First-principles data

gaseous Al(C5Me5)Me, name: methyl(pentamethylcyclopentadienyl)aluminium by binary-encounter-Bethe (BEB) theory on Hartree-Fock orbitals with an ωB97M-V threshold (remark: not checked against measurements) => Maxwellian-averaged ionization rate coefficient at an electron temperature of 2 eV 2.8e-15 m³/s, Maxwellian-averaged ionization rate coefficient at an electron temperature of 3 eV 1.2e-14 m³/s, Maxwellian-averaged ionization rate coefficient at an electron temperature of 5 eV 5.4e-14 m³/s, Maxwellian-averaged ionization rate coefficient at an electron temperature of 10 eV 2.3e-13 m³/s
low-density non-crystalline InGaZnO4 (mass density 5.53 g/cm³), O atom (bonded to 1 In, 1 Ga and 1 Zn; 2.96 Å from the defect) at an O vacancy holding two H (charge 0; as two H on metals; the missing O was bonded to 2 In, 1 Ga and 1 Zn; nearest metals Ga at 1.7 Å, Zn at 2.1 Å, In at 2.5 Å, In at 2.8 Å and Ga at 2.9 Å) by LAK on r2SCAN geometries (remark: such values missed their lab check; a learned potential made the glass) => C_Q(¹⁷O) 5.16 MHz
gaseous AsCl2(NHMe) by PBE0-D3(BJ) => μ 2.92 D, HOMO eigenvalue -7.78 eV, calculated E_gap (HOMO-LUMO) 6.39 eV, E_ZPE 150.3 kJ mol⁻¹, standard entropy S° at 298 K 371 J/(mol K), strongest IR band position (harmonic) 493 1/cm
amorphous In2O3, O atom (neighbours In at 2.09 Å (which has 6 O), In at 2.09 Å (5 O), In at 2.23 Å (5 O); 3.59 Å from the defect) at an O vacancy (charge +2; the missing O was bonded to 3 In; nearest metals In at 2.5 Å, In at 2.9 Å, In at 3.2 Å, In at 3.6 Å and In at 3.8 Å) by HSE06 on r2SCAN geometries (remark: such values missed their lab check; a learned potential made the glass; includes a lasting rearrangement of the glass) => C_Q(¹⁷O) 4.89 MHz, electric field gradient asymmetry parameter 0.30
reaction Ni(tmeda)* → Ni(CH3N(CH3)CH2CHN(CH3)CH3)* + H* on Ni-terminated δ-Ni2Si(100) (axes b < a < c), tmeda: tetramethylethylenediamine by RPBE//rev-vdW-DF2 (remark: the barrier may be too low, as DFT didn't follow the whole path) => forward activation barrier from the adsorbed reactant 1.19 eV
substrate-free Hf0.5Zr0.5O2 film with a thickness of 8 cation layers, cut parallel to the (101) plane of the polar Pca21 crystal, pristine surfaces, applied biaxial strain +1.5%, c-axis polarization, Hf and Zr occupying alternate cation planes by one-shot HSE06 on r2SCAN+rVV10 orbitals and geometries (remark: not checked against measurements) => E_rel of the parent bulk at equal strain (ref. unstrained bulk m-phase, P21/c) 83.3 meV per cation
β-Ga2O3:Cl (C2/m, [Cl] = 6.3×10²⁰ cm⁻³, on 1.11% of O sites), periodic array of neutral dopants, site beside 3 Ga (1 of them tetrahedral), at the undoped r2SCAN lattice, no spin-orbit coupling by r²SCAN (remark: not checked against measurements) => height of the Fermi level above the conduction band bottom 0.837 eV
vacant O site near the interface of (001)-oriented monoclinic ZrO2 on amorphous SiO2, d = 4.9 Å from interface 1 into a-SiO2, local coordination 2 × Si by HSE06 (remark: one site in one model; this method missed its lab check) => isotropic hyperfine coupling constant A_iso of the 29Si nucleus with the most spin density, charge state +1 -336.9 MHz
AlN(0001), with NH2 on three in four of the top Al atoms and NH3 on the rest, carrying the product of Ru(tmm)(CO)3 → Ru(tmm)(CO)2* + CO, reaction Ru(tmm)(CO)2* + H2 → RuH(CO)2(tmm·H)* (and then RuC6H8O2 leaves to the gas), 10 Pa gas pressure, 1.00 nm² cell by transition-state theory on r2SCAN+rVV10 (remark: not checked against measurements; the polar slab has an unscreened field; the precursor's own reaction is doubtful; the saddle may be that of another motion) => log10 of the attempt frequency for reaction from the adsorbed state in s⁻¹ at 250 °C 11.2, log10 of the forward rate constant from the adsorbed state (s⁻¹) at 250 °C 3.2
non-crystalline In–Ga–Zn oxide with [In]:[Ga]:[Zn] = 5:1:6, O atom (bonded to 2 In and 2 Zn; 3.37 Å from the defect) at an O vacancy (charge 0; the missing O was bonded to 1 In and 3 Zn; nearest metals In at 1.5 Å, Zn at 1.8 Å, Zn at 1.9 Å, Zn at 2.6 Å and Zn at 3.0 Å) by LAK on r2SCAN geometries (remark: such values missed their lab check; a learned potential made the glass) => C_Q(¹⁷O) 2.51 MHz
4-layer stack of H-MoTe2 in AbA BcB AbA BaB stacking, site order: bottom to top, uppercase = anion by LDA (remark: not checked against measurements) => calculated E_gap 0.78 eV
HNMe2 adsorbed on TiN(111), with a full layer of O in the places of the next N, and H on one O in three, coverage 1.08 per nm², reacted: C2H8N (with H from the surface, unbound) by rev-vdW-DF2 (remark: not checked against measurements; an idealized termination; other products may be lower) => E_ads for reactive adsorption from the gas phase (negative if exothermic) -1.09 eV
hexagonal Hf5ZnSb3 [P63/mcm], r2SCAN-optimized geometry by r2SCAN + spin-orbit coupling => Sharvin conductance per unit area through the (0001) plane 0.231 ×10¹⁵ S/m², Sharvin conductance per unit area through the (10-10) plane 0.209 ×10¹⁵ S/m², Sharvin conductance per unit area through the (11-20) plane 0.209 ×10¹⁵ S/m², Sharvin conductance per unit area through the (10-11) plane 0.241 ×10¹⁵ S/m²
vacancy of Se in free-standing monolayer PdSe2 (pentagonal) by rev-vdW-DF2 (remark: not checked against measurements) => neutral defect formation energy relative to bulk Se 1.97 eV, E_form of the neutral defect, Se-rich 1.97 eV, E_form of the neutral defect, Pd-rich 1.78 eV
Ni substituting for one Al atom in the outermost atomic layer of Al-terminated Al3Ti(110) by rev-vdW-DF2 => z(Ni) − z(top atoms of clean surface) -0.25 Å, Ni displacement from the ideal lattice site 0.25 Å, distance between Ni and the closest Al atom 2.39 Å, distance between Ni and the closest Ti atom 2.73 Å, Bader effective charge of Ni -1.33 e, maximum host-atom displacement 0.14 Å
EtOH adsorbed on Si(100)-(2×1), with one Cl on each dimer atom, associative (non-dissociative) adsorption at 0.85 nm⁻² by RPA+rSE@PBEsol//r2SCAN+rVV10 (remark: not checked against measurements) => electronic adsorption energy ΔE_ads, exothermic negative -0.25 eV